compound & symmetry & method & calculated minimum vertical gap between the valence and conduction bands [eV] \\
\hline
Rb2KTiCl6 & Immm & HSE06 & 2.62 \\
C14H14Br2NbO4 & C2/c & HSE06 & 2.12 \\